Calculated properties

PdSi (palladium monosilicide) (space group Pnma), isolated [001] nanowire with a diameter of 0.93 nm, made, 28 atoms/cell, cell formula Pd14Si14, 300 K, I ∥ wire axis; PBEsol on rescaled r2SCAN geometries (remark: not checked against measurements; partly reconstructed from the ideal cut); conductance in the ballistic limit: 1.99 G₀; Sharvin conductance per unit cross section G_Sh/A: 0.231 ×10¹⁵ S/m²; conductance per unit cross section relative to bulk in the ballistic limit: 0.498; σ/σ_bulk (same constant τ): 0.207
TiAl (titanium aluminide) (space group P4/mmm), isolated [100] nanowire with a diameter of 0.56 nm, made, four-atom-cell indices, 6 atoms/period as Al3Ti3, 300 K, current along the axis; PBEsol on rescaled r2SCAN geometries (remark: not checked against measurements; functionals differ widely on its moments); ballistic conductance G_b with E_F shifted by -0.2 eV: 2.26 G₀; ballistic conductance G_b with E_F shifted by -0.1 eV: 2.31 G₀; ballistic conductance G_b with E_F shifted by +0.1 eV: 1.48 G₀; ballistic conductance G_b with E_F shifted by +0.2 eV: 1.56 G₀
TaP (space group I41md), free-standing 1.57 nm diameter [110] nanowire, 58 atoms per repeat, as Ta29P29, 300 K, current along the wire; PBEsol on rescaled r2SCAN geometries (remark: not checked against measurements; partly reconstructed from the ideal cut); ballistic conductance G_b with E_F shifted by -0.2 eV: 5.69 G₀; ballistic conductance G_b with E_F shifted by -0.1 eV: 5.54 G₀; ballistic conductance G_b with E_F shifted by +0.1 eV: 5.70 G₀; ballistic conductance G_b with E_F shifted by +0.2 eV: 5.98 G₀
Ta2N (space group P-3m1), free-standing 0.46 nm diameter [0001] nanowire, 6 atoms per repeat, as Ta4N2, 300 K, current along the wire; RPBE on rescaled r2SCAN geometries (remark: not checked against measurements); conductance in the ballistic limit: 1.59 G₀; Sharvin conductance per unit cross section G_Sh/A: 0.741 ×10¹⁵ S/m²; conductance per unit cross section relative to bulk in the ballistic limit: 0.830; σ/σ_bulk (same constant τ): 0.533; percentage of ballistic conductance carried by majority-spin electrons: 69 %
AuAl2 (purple gold) (space group Fm-3m), isolated [110] nanowire with a diameter of 1.16 nm, made, 25 atoms/cell, cell formula Al16Au9, 300 K, I ∥ wire axis; RPBE on rescaled r2SCAN geometries (remark: not checked against measurements); conductance in the ballistic limit: 8.70 G₀; Sharvin conductance per unit cross section G_Sh/A: 0.616 ×10¹⁵ S/m²; conductance per unit cross section relative to bulk in the ballistic limit: 0.882; σ/σ_bulk (same constant τ): 0.596
TaAs (space group I41md), free-standing 1.86 nm diameter [100] nanowire, 54 atoms per repeat, as Ta27As27, 300 K, current along the wire; DFT-r2SCAN (remark: not checked against measurements; partly reconstructed from the ideal cut; magnetic here, unlike the bulk, perhaps spuriously); conductance in the ballistic limit: 5.66 G₀; Sharvin conductance per unit cross section G_Sh/A: 0.161 ×10¹⁵ S/m²; conductance per unit cross section relative to bulk in the ballistic limit: 3.94; σ/σ_bulk (same constant τ): 1.56; percentage of ballistic conductance carried by majority-spin electrons: 61 %
Al3Hf (space group I4/mmm), isolated [001] nanowire with a diameter of 0.63 nm, made, Al3Ti-type (D022), 16 atoms per axial period, composition Al12Hf4, 300 K, transport along the wire; RPBE on rescaled r2SCAN geometries (remark: not checked against measurements; partly reconstructed from the ideal cut); ballistic conductance G_b with E_F shifted by -0.2 eV: 1.59 G₀; ballistic conductance G_b with E_F shifted by -0.1 eV: 1.02 G₀; ballistic conductance G_b with E_F shifted by +0.1 eV: 1.15 G₀; ballistic conductance G_b with E_F shifted by +0.2 eV: 1.27 G₀
NbSi2 (niobium disilicide) (space group P6_222), isolated [0001] nanowire with a diameter of 1.01 nm, made, 36 atoms/cell, cell formula Nb12Si24, 300 K, I ∥ wire axis; RPBE on rescaled r2SCAN geometries (remark: not checked against measurements; partly reconstructed from the ideal cut; functionals differ widely on its moments; its moments gain little, and may vanish with more k-points); conductance in the ballistic limit: 3.41 G₀; Sharvin conductance per unit cross section G_Sh/A: 0.325 ×10¹⁵ S/m²; conductance per unit cross section relative to bulk in the ballistic limit: 0.956; σ/σ_bulk (same constant τ): 0.310